Computed values

Task: estimate the DFT-HSE06 result for CaTiAs₂O₈ in #12.
Answer: V/N 13.3 A^3/atom

Q: What does DFT-r2SCAN give for IrCo₄Ni₂ in #160?
A: The density of states N(E) averaged over approximately E_F ± 0.2 eV is 0.903 states/eV per atom, the spin polarization near the Fermi level is -56.80 % and the largest single-site spin moment (m_max) is 1.916 Bohr magnetons.

Q: What does DFT-PBEsol give for Fr₄K₂ICl₅ in #164 (under 4 GPa)?
A: The electron effective mass m* is 0.38 m0.

Task: estimate the DFT (LDA) result for TaNb₂Si₆ in #24 (I212121 atomic arrangement with 67% mixed pairs).
Answer: density of states N(E) averaged over approximately E_F ± 0.4 eV 0.317 states/eV per atom

Q: What does DFT-r2SCAN give for NbV₅ in #164?
A: The V/N is 14.1 A^3/atom.

Q: What does HSE06+D3 give for Ag₄TeF₂ in #139?
A: The ρ_calc is 5.869 g/cm³, the mean nearest-neighbour distance is 2.292 Å, the lattice parameter a is 5.268 Å, the unit-cell edge length c is 12.18 Å and the ⟨d⟩ from the Te site to its 6 NNs is 2.622 Å.

Q: What does r²SCAN+D3(BJ) give for C₃H₅NS₂ in #2 (under 1.5 GPa)?
A: The electron effective mass m* is 2.52 m0.

Task: estimate the PBEsol+DMFT result for Mn8Co10NiPd in I4/mmm.
Answer: theoretical VBM–CBM gap 0.00 eV

Task: estimate the DFT-PBEsol result for Sn₃PtNi₁₂ in #123.
Answer: E_form -0.17 eV per atom

Task: estimate the DFT-PBEsol result for ScIrPdB2 in I-4m2.
Answer: V/N 12.0 A^3/atom

Q: What does DFT-PBEsol give for V2FeCo in P4/mmm (on the lattice of Ti2FeCo)?
A: The total magnetic moment per atom is 0.65 Bohr magnetons per atom.

When ZnSe (zincblende) is measured, the electron mass is 0.17 m_e (density-of-states).
Task: estimate the DFT-r2SCAN result for ZnSe (zinc monoselenide) in #160.
Answer: electron effective mass m* 0.13 m0

Q: What does DFT-PBEsol give for FeRhPdGa in #216?
A: The total magnetic moment per atom is 0.85 Bohr magnetons per atom.

Task: estimate the DFT-HSE06 result for BaSrPbF₆ in #44 (+1% [100] uniaxial strain).
Answer: d_max from Sr to its first coordination shell 2.578 Å and average strain perpendicular to the loading direction -0.308 %

Task: estimate the HSE06+D3(BJ) result for InNbS3 in P21/m (+1% biaxial strain in the (100) plane).
Answer: theoretical VBM–CBM gap 0.00 eV

Task: estimate the DFT-PBEsol result for Ruddlesden–Popper Sr₄Cr₃O₁₀ (remark: not the ground state).
Answer: total magnetic moment per atom 0.35 Bohr magnetons per atom

Task: estimate the PET-OMat-S (machine-learned potential) result for CoNiIn12 in I4/mmm (+1.5% biaxial strain in the (110) plane).
Answer: V/N 24.5 A^3/atom

Q: What does r²SCAN+D3(BJ) give for Pd₄Te₃SeBr₈ in #8?
A: The ρ_calc is 6.099 g/cm³, the mean nearest-neighbour distance is 2.594 Å, the lattice parameter a is 13.55 Å, the b lattice parameter is 7.724 Å, the unit-cell edge length c is 8.782 Å and the angle between the a and c axes of the conventional cell is 115.3 deg.

Q: What does PET-OMat-S (machine-learned potential) give for TiRhPtCu in #47 (under 3 GPa)?
A: The V/N is 13.9 A^3/atom.

Q: What does DFT-r2SCAN give for ordered Ga₀.₄Al₀.₆Sb in #8?
A: The E_form is -0.24 eV per atom.

Q: What does v2-sregTM give for HgPbS in P3m1 (on the lattice of HgGeS)?
A: The theoretical VBM–CBM gap is 0.00 eV.

Q: What does EAM (force field) give for PtPd₅ in #12 (remark: without LO-TO splitting)?
A: The ω_max(Γ) is 218 cm-1.

Q: What does PBEsol+D3(BJ) give for AsI₂ in #2?
A: The V/N is 32.2 A^3/atom.

Task: estimate the DFT-HSE06 result for BaCF in C2/m (+1.5% shear strain between [100] and [010]) (remark: doubtful).
Answer: electron effective mass m* 0.86 m0